| Formula | Symmetry | System | Method | Result |
|---|---|---|---|---|
| strontium nickel oxide Sr4NiO6 | R-3c | neutral missing strontium atom (6-fold site), 44-atom simulation cell | r2SCAN | total spin moment m_s of the cell 2 μB; largest local magnetic moment (spin contribution) 0.253 μB |
| hafnium tantalum niobium nitride Hf4TaNb3N8 | Pm | zirconium incorporated on the hafnium sublattice (site 3 of 4), site fraction 1/8 | HSE06 | substitution energy -0.11 eV |
| Ta3WRu2 intermetallic | P4/mmm | (101)-oriented surface, 12.0 Å slab | PBEsol | electronic density of states near the Fermi level (within about 0.2 eV) 0.837 states/eV per atom |
| MgNb2Ir2 intermetallic | P4/mbm | - | r2SCAN+SOC | heat of formation -0.46 eV per atom |